Relaxed structures from a DFT study of an ordered monolayer of the amine C6H7N (R-NH2 → RNH2*, R = phenyl) on bare monoclinic HfO2(-111)

They can include metastable forms, forms that only their symmetry keeps from distorting, and reference structures, such as a clean host or a free molecule. Many lattices were held, and may come from another functional. Learned potentials proposed many of the starting structures, and made any amorphous part.

A slab (12 C, 14 H, 12 Hf, 2 N and 24 O atoms), relaxed in rev-vdW-DF2 with the first 12 atoms held:
64
Lattice="6.2653 3.6776 0 -5.6051 3.6776 0 0 0 36" pbc="T T F"
O -3.946 3.174 1
O 4.985 4.093 1.448
O -1.22 4.177 1.553
Hf -2.428 2.306 1.904
O 2.559 4.306 1.949
O 1.771 1.988 2.135
Hf 3.791 2.556 2.16
Hf 0.645 3.773 2.445
Hf -5.026 3.994 2.425
O 0.221 5.776 2.943
O -0.571 2.208 3.154
O -3.358 3.061 3.492
O 3.724 2.888 4.126
O 1.028 3.839 4.502
O 0.234 0.276 4.733
Hf -0.11 5.701 5.033
Hf -0.283 2.249 5.311
O -1.378 4.097 5.259
O -2.224 1.674 5.547
Hf -3.341 3.489 5.492
Hf 2.756 3.795 5.741
O 1.797 1.812 6.06
O 1.622 5.612 6.264
O 4.503 2.922 6.584
O -0.25 2.608 7.359
O -3.003 3.539 7.685
O 2.42 3.679 7.834
Hf 1.491 1.697 8.192
Hf 4.496 3.211 8.531
Hf 2.035 5.645 8.528
O -5.373 3.791 8.564
O 0.033 5.072 8.67
Hf -1.241 3.494 8.948
O -2.22 1.5 9.139
O -2.35 5.386 9.309
O 0.524 2.611 9.837
H 1.004 3.023 10.587
N 1.781 5.99 10.675
H 1.055 6.706 10.787
H -2.902 3.185 11.013
N -1.929 3.548 11.242
H 3.423 3.925 11.164
H -2.075 4.555 11.399
H -0.152 1.532 11.683
C 1.759 5.154 11.787
C 2.682 4.094 11.948
C -1.572 2.923 12.509
C -0.647 1.882 12.591
H 0.088 6.155 12.72
C 0.84 5.368 12.84
C 2.745 3.376 13.142
H 3.511 2.604 13.26
H -2.976 4.148 13.595
C -2.232 3.35 13.668
C -0.367 1.302 13.831
H 0.368 0.497 13.893
C 0.915 4.653 14.03
C 1.881 3.657 14.201
H 0.204 4.869 14.832
C -1.967 2.752 14.899
C -1.023 1.728 14.985
H 1.947 3.1 15.137
H -2.506 3.085 15.789
H -0.805 1.257 15.947
